DFT results

| formula | space group | system | method | remark | result |
|---|---|---|---|---|---|
| adsorbate-free (100) surface of Si0.5Ge0.5 with p(2×2)-ordered tilted dimers | - | C atom (in C4H12NSi; bonded to 3 H and Si; one of 2 alike) of reacted SiMe2(NMe2)2 (split into C4H12NSi (on Ge and Si) and C2H6N (on Si)), surface coverage 0.82 nm⁻² | r2SCAN ΔSCF on r2SCAN+rVV10 geometries | its lab check passed, but had no case like this; one random arrangement of the alloy; other products may be lower | C 1s XPS binding energy referred to the vacuum level of the surface before adsorption and calibrated to a single measured peak 289.74 eV |
| Al | Fm-3m | Fe on Al's site at the intrinsic stacking fault on (111) | r2SCAN | this method missed its lab check; the reference site may not be converged | change in fault energy per 1% of sites, estimated for a dilute random solid solution 3.9 mJ/m² |
| low-density amorphous InGaZnO4 (4.75 g/cm³) | - | O atom (neighbours Ga at 1.82 Å (which has 4 O), In at 2.10 Å (4 O), In at 2.23 Å (5 O); 3.16 Å from the defect) at an O vacancy (charge +2; the missing O was bonded to 1 In and 2 Zn; nearest metals In at 2.3 Å, Zn at 2.5 Å, Zn at 2.8 Å, Ga at 3.2 Å and Ga at 3.4 Å) | HSE06 on r2SCAN geometries | such values missed their lab check; a learned potential made the glass | ¹⁷O quadrupolar coupling constant C_Q 4.46 MHz; ηQ 0.28 |
| MoO2Br2 on Si-precovered Mo(110) (10.7 Si/nm²) | - | 1.12 nm² of surface per periodic cell | rev-vdW-DF2 | an adsorbed state may be short-lived | net Bader charge of the adsorbate -2.42 e; work function change upon adsorption, ΔΦ 0.23 eV; top harmonic vibrational frequency of the adsorbed species 698 1/cm |
| bare Ru(0001) surface | - | ordered monolayer of the carboxylic acid C12H24O3 (R-COOH → RCOO* + ½ H2, R = 11-hydroxyundecyl), molecules packed at 3.97 per nm², 1 to a cell | BEEF-vdW on rev-vdW-DF2 geometries | not checked against measurements | reaction energy per molecule relative to the uncoated surface and gas-phase molecules (negative = favorable) -1.66 eV; work function of the bare surface 5.23 eV |
| hexagonal wurtzite AlN(0001) slab between the Ta-terminated (111) surfaces of two TaC electrodes shorted together | - | tFE = 8 cation layers, TaC (rock salt) strained to the FE, abrupt interfaces, single domain | LDA on r2SCAN+rVV10 geometries | the same calculation in HSE06 missed its lab check | n-type SBH (polarization away from the interface) 2.34 eV; φBn at the interface where P points from the film into the electrode 1.56 eV; p-type SBH (polarization away from the interface) 1.96 eV; hole SBH at the interface on the head side of the polarization vector 2.74 eV |
| amorphous multicomponent oxide with In, Ga and Zn cations in a mole ratio of 2:1:3 | - | In atom (bonded to 6 O; 3.48 Å from the defect) at an O vacancy holding two H (charge 0; as two H on metals; the missing O was bonded to 1 In and 2 Zn; nearest metals Zn at 2.2 Å, In at 2.2 Å, Zn at 2.4 Å, In at 2.9 Å and Zn at 3.2 Å) | LAK on r2SCAN geometries | such values missed their lab check, which had only other elements; a learned potential made the glass | ¹¹⁵In C_Q -87 MHz |
| wurtzite ZnO with uncompensated vacancies on 2.08% of the O sites | - | stress-free, Zn48O47 cell | HSE06 | the same calculation in r2SCAN+rVV10 missed its lab check | high-frequency relative permittivity ε∞ perpendicular to c 3.87; ε∞ (E ∥ c) 3.93 |
| Hf-doped stepped Ir(211) (one dopant atom on the Ir site 2.2 Å below the surface) | - | - | rev-vdW-DF2 | - | height of Hf relative to the top atomic plane of the clean surface -2.17 Å; deviation of the hafnium atom from the regular lattice position 0.08 Å; minimum Hf–Ir interatomic distance 2.63 Å; partial charge on Hf from Bader analysis 1.65 e; largest atomic displacement in the host lattice 0.07 Å |
| dissociation of Co(CO)3⁺ into Co(CO)2 and CO⁺ in the gas phase | - | - | ωB97M-V//ωB97X-D3(BJ) | not checked against measurements; the double hybrid and the other functionals disagree; unsure, as CCSD(T) disagrees | dissociation energy D_0 8.49 eV |
| Ga-doped tetragonal (P42/nmc) Hf0.5Zr0.5O2 with Ga on 6.25% of cation sites and compensating vacancies on 1.56% of O sites | - | unstressed, disorder represented by a single Hf15Zr15Ga2O63 quasirandom cell | r2SCAN+rVV10 | - | Z*(Ga), mean 3.30 e; Z*(Hf), mean 5.24 e; Z*(Zr), mean 5.37 e; Z*(O), mean -2.63 e |
| pristine GaN (10-10) facet | - | surface Ga atom (bonded to 3 N, and to N of the adsorbate; 0.1 Å below the adsorbate-free surface's top heavy atom) beside intact adsorbed aniline, surface coverage 1.01 nm⁻² | PBEsol ΔSCF on r2SCAN+rVV10 geometries | its lab check passed, but had no case like this | binding energy offset of the gallium 2p3/2 photoemission peak from the substrate's own peak 0.30 eV |
| the aqueous cleavage of the Si-N bond of Si(NHSiH3)2F-NHSiH3 (a cluster model of silicon nitride) by NH3 | - | 3 further explicit waters, etchant at 1 mol/L, associative path | r2SCAN-D4/SMD//B3LYP-D4 | this method missed its lab check | G_rel of the reactant complex (RC) at 25 °C, with the infinitely separated reactants set to zero 25.4 kJ mol⁻¹; ΔG_TS1 referenced to the separate reactants (Si–O bond making and H transfer, T = 25 °C) 57.4 kJ mol⁻¹; relative Gibbs energy of intermediate 1 (adduct, 25 °C, separated reactants = 0) 16.9 kJ mol⁻¹; Gibbs free energy of the second transition state (H transfer) relative to the separated reactants at 25 °C 27.8 kJ mol⁻¹; ΔG(IM2) relative to isolated reactants (adduct, T = 25 °C) 9.4 kJ mol⁻¹; G(TS3, Si-N forming) − G(separated reactants) at 25 °C 76.2 kJ mol⁻¹ |
| the reaction Me-amd* + NH3* → HMe-amd* + NH2* on Rh(111) | - | HMe-amd: N,N'-dimethylacetamidine, Me-amd: N,N'-dimethylacetamidinate | optB88-vdW//rev-vdW-DF2 | the same calculation in rev-vdW-DF2 missed its lab check | activation energy Ea (reference: reactants adsorbed separately) 0.74 eV |
| polar orthorhombic (Pca21) HfO2 | - | biaxially strained (+2%) (101) film, monodomain state, direction 1 the long axis and direction 3 the polar axis, with P measured from fluorite | r2SCAN+rVV10 | not checked against measurements | substrate-clamped piezoelectric constant d33,f in the out-of-plane direction -2.49 pm/V |
| P-doped 4H-SiC (P6₃mc, 1.0×10²¹ cm⁻³, 2.08% of Si sites substituted) | - | dopants: neutral and periodic, site: quasi-cubic, neighbors: 4 C, lattice: undoped r2SCAN, site symmetry: 3m, SOC: off | LAK on r2SCAN geometries | the same calculation in HSE06 missed its lab check; another form is close in energy, and other methods may prefer it | optical effective mass for E ∥ c (pure host, rigid bands, equal electron count) 0.625 m_0; m*_opt ⊥ c (undoped host, rigid bands, same n) 0.387 m_0 |